Q: What does r2SCAN+rVV10 on rev-vdW-DF2 geometries give for an ordered monolayer of the carboxylic acid C7HF5O2 (R-COOH → RCOO* + ½ H2, R = pentafluorophenyl) on clean NiAl(110) surface (surface density 2.89 molecules per nm², 1 in each cell) (remark: not checked against measurements)?
A: The grafting energy per molecule from the vapour onto the ungrafted surface (favourable when negative) is -1.92 eV and the bare-substrate work function is 4.87 eV.

Q: What does optB88-vdW on rev-vdW-DF2 geometries give for an ordered monolayer of the thiol C6HF5S (R-SH → RS* + ½ H2, R = pentafluorophenyl) on clean TiN(100) surface (surface density 3.2 molecules per nm², 2 in each cell) (remark: not checked against measurements)?
A: The grafting energy per molecule from the vapour onto the ungrafted surface (favourable when negative) is -1.92 eV.

Q: What does BEEF-vdW on rev-vdW-DF2 geometries give for an ordered monolayer of the alkene C12H7F17 (C-H* + R-CH=CH2 → C-CH2CH2R*, R = 1H,1H,2H,2H-perfluorodecyl) on H-passivated diamond(111) surface, with every outermost C atom capped by one H (surface density 2.61 molecules per nm², 1 in each cell) (remark: not checked against measurements)?
A: The grafting energy per molecule from the vapour onto the ungrafted surface (favourable when negative) is -0.68 eV.

Task: estimate the BEEF-vdW on rev-vdW-DF2 geometries result for an ordered monolayer of the alcohol C8H18O (R-OH → RO* + ½ H2, R = octyl) on clean Cu(100) (surface density 3.94 molecules per nm², 1 in each cell) (remark: not checked against measurements).
Answer: grafting energy per molecule from the vapour onto the ungrafted surface (favourable when negative) -0.67 eV and bare-substrate work function 4.73 eV

Q: What does optB88-vdW on rev-vdW-DF2 geometries give for an ordered monolayer of the thiol C18H38S (R-SH → RS* + ½ H2, R = octadecyl) on bare WC(0001), ending in W (surface density 4.55 molecules per nm², 1 in each cell) (remark: not checked against measurements)?
A: The grafting energy per molecule from the vapour onto the ungrafted surface (favourable when negative) is -4.50 eV.

Task: estimate the BEEF-vdW on rev-vdW-DF2 geometries result for an ordered monolayer of the thiol C12H23F3S (R-SH → RS* + ½ H2, R = 12,12,12-trifluorododecyl) on clean Ag(111) (surface density 4.63 molecules per nm², 1 in each cell) (remark: not checked against measurements; without the metal adatoms that real thiolates bind).
Answer: grafting energy per molecule from the vapour onto the ungrafted surface (favourable when negative) -1.09 eV

Task: estimate the optB88-vdW on rev-vdW-DF2 geometries result for an ordered monolayer of the phosphonic acid C12H27O3P (R-PO(OH)2 → RPO3H* + ½ H2, R = dodecyl) on bare Pd(111) (5.09 molecules per nm², 1 per cell) (remark: not checked against measurements; r2SCAN+rVV10's magnetism here may be an artefact).
Answer: grafting energy per molecule from the vapour onto the ungrafted surface (favourable when negative) -2.28 eV

Task: estimate the r2SCAN+rVV10 on rev-vdW-DF2 geometries result for an ordered monolayer of the amine C8H19N (R-NH2 → RNH2*, R = octyl) on clean Pt(111) (surface density 4.28 molecules per nm², 2 in each cell) (remark: not checked against measurements).
Answer: grafting energy per molecule from the vapour onto the ungrafted surface (favourable when negative) -1.78 eV and bare-substrate work function 5.84 eV

Q: What does rev-vdW-DF2 give for an ordered monolayer of the carboxylic acid C13H10O2 (R-COOH → RCOO* + ½ H2, R = biphenyl-4-yl) on clean Rh(111) (surface density 4.6 molecules per nm², 2 in each cell) (remark: not checked against measurements)?
A: The grafting energy per molecule from the vapour onto the ungrafted surface (favourable when negative) is -1.51 eV, the SAM formation energy per area vs the unfunctionalized surface and gas-phase precursor (favorable when negative) is -6.9 eV/nm² and the bare-substrate work function is 5.46 eV.

Task: estimate the rev-vdW-DF2 result for an ordered monolayer of the phosphonic acid C11H25O3P (R-PO(OH)2 → RPO3H* + H*, R = undecyl, H* on a surface anion) on clean AlN(10-10) surface (surface density 3.24 molecules per nm², 1 in each cell) (remark: not checked against measurements; protons moved, so the layer isn't quite the equation's product).
Answer: grafting energy per molecule from the vapour onto the ungrafted surface (favourable when negative) -7.29 eV and SAM formation energy per area vs the unfunctionalized surface and gas-phase precursor (favorable when negative) -23.6 eV/nm²

Q: What does BEEF-vdW on rev-vdW-DF2 geometries give for an ordered monolayer of C6H6O (R-OH → RO* + ½ H2, R = phenyl) on clean Al(111) (surface density 3.63 molecules per nm², 1 in each cell) (remark: not checked against measurements; a thicker slab binds a little more weakly)?
A: The grafting energy per molecule from the vapour onto the ungrafted surface (favourable when negative) is -1.18 eV.

Task: estimate the r2SCAN+rVV10 on rev-vdW-DF2 geometries result for an ordered monolayer of the carboxylic acid C13H10O2 (R-COOH → RCOO* + ½ H2, R = biphenyl-4-yl) on clean Au(111) (surface density 3.92 molecules per nm², 2 in each cell) (remark: not checked against measurements; without the herringbone reconstruction).
Answer: grafting energy per molecule from the vapour onto the ungrafted surface (favourable when negative) -0.42 eV and bare-substrate work function 5.30 eV

Q: What does r2SCAN+rVV10 on rev-vdW-DF2 geometries give for an ordered monolayer of the aminosilane C8H21NSi (O-H* + R-SiMe2(NMe2) → O-SiMe2R* + HNMe2, R = butyl) on hydroxylated wurtzite ZnO(0001), with 5.6 bridging OH per nm² (2.22 molecules per nm², 2 per cell) (remark: not checked against measurements; the polar slab has an unscreened field)?
A: The grafting energy per molecule from the vapour onto the ungrafted surface (favourable when negative) is -1.22 eV.

Q: What does r2SCAN+rVV10 on rev-vdW-DF2 geometries give for an ordered monolayer of the phosphonic acid C12H27O3P (R-PO(OH)2 → RPO3H* + H*, R = dodecyl, H* on a surface anion) on clean GaN(10-10) surface (surface density 2.43 molecules per nm², 2 in each cell) (remark: not checked against measurements; protons moved, so the layer isn't quite the equation's product)?
A: The grafting energy per molecule from the vapour onto the ungrafted surface (favourable when negative) is -6.34 eV.

Q: What does rev-vdW-DF2 give for an ordered monolayer of the thiol C6HF5S (R-SH → RS* + H*, R = pentafluorophenyl, H* on a surface anion) on pristine m-ZrO2(-111) (surface density 2.25 molecules per nm², 1 in each cell) (remark: not checked against measurements)?
A: The grafting energy per molecule from the vapour onto the ungrafted surface (favourable when negative) is -1.97 eV and the SAM formation energy per area vs the unfunctionalized surface and gas-phase precursor (favorable when negative) is -4.4 eV/nm².

Q: What does BEEF-vdW on rev-vdW-DF2 geometries give for an ordered monolayer of the thiol C18H38S (R-SH → RS* + ½ H2, R = octadecyl) on clean Ta(110) (surface density 3.72 molecules per nm², 2 in each cell) (remark: not checked against measurements)?
A: The grafting energy per molecule from the vapour onto the ungrafted surface (favourable when negative) is -3.71 eV and the bare-substrate work function is 5.01 eV.